Computed values

Compound  Case  Functional  Remark  Result
F-43m AlSb host with silicon incorporated at 1.56% of the antimony lattice positions (2.7×10²⁰ cm⁻³)  periodic array of neutral dopants, at the undoped r2SCAN+rVV10 lattice, no spin-orbit coupling  TASK on r²SCAN geometries  not checked against measurements  shift of the valence band edge on doping (aligned at the host's cores) 0.045 eV; spectral weight kept by the valence band edge 98 %; share of the valence band edge on Si 1.6 %; shift of the conduction band edge on doping (aligned at the host's cores) 0.019 eV; spectral weight kept by the conduction band edge 100 %; share of the conduction band edge on Si 0.4 %
O-doped GaAlAs₂ (P-4m2, 1.56% of As sites substituted, 3.4×10²⁰ cm⁻³)  ordered alloy, periodic array of neutral dopants, at the undoped r2SCAN lattice, site symmetry mm2, no spin-orbit coupling  r2SCAN  not checked against measurements; another form is close in energy, and other methods may prefer it  shift of the valence band edge on doping (aligned at the host's cores) -0.031 eV; spectral weight kept by the valence band edge 94 %; share of the valence band edge on O 0.4 %; spin splitting of the valence band edge (minority minus majority) 0.005 eV; shift of the conduction band edge on doping (aligned at the host's cores) 0.033 eV; spectral weight kept by the conduction band edge 67 %
rhombohedral InGaZnO₄ (R3m) with Sc substituting for 11.1% of the In (1.4×10²¹ dopants per cm³)  crystal with Ga and Zn in separate layers, periodic array of neutral dopants, at the undoped r2SCAN lattice, no spin-orbit coupling  r2SCAN  not checked against measurements  shift of the valence band edge on doping (aligned at the host's cores) 0.001 eV; spectral weight kept by the valence band edge 99 %; share of the valence band edge on Sc 0.1 %; shift of the conduction band edge on doping (aligned at the host's cores) 0.128 eV; spectral weight kept by the conduction band edge 97 %; share of the conduction band edge on Sc 0.8 %
2H-CdS (P6₃mc) doped with I at 6.25% of the S sites (1.2×10²¹ I per cm³)  periodic array of neutral dopants, at the undoped r2SCAN+rVV10 lattice, no spin-orbit coupling  r2SCAN  not checked against measurements  shift of the valence band edge on doping (aligned at the host's cores) -0.030 eV; spectral weight kept by the valence band edge 90 %; share of the valence band edge on I 1.3 %; shift of the conduction band edge on doping (aligned at the host's cores) -0.066 eV; spectral weight kept by the conduction band edge 96 %; share of the conduction band edge on I 1.3 %